DFT results

spin-polarised G0W0@HSE06 gives AgNb2F12 (P-1) (start: HSE06) a HSE06+G0W0 offset of the lowest empty d level above the conduction band minimum of 0.00 eV.
spin-polarised G0W0@HSE06 predicts that La2NiGaO6 (P21/c) (start: HSE06) has a HSE06+G0W0 offset of the lowest empty d level above the conduction band minimum of 0.00 eV.